{"compound": "tetragonal Al3Fe2Mn", "space_group": "P4/mmm", "method": "DFT-PBEsol", "bulk modulus [GPa]": 175}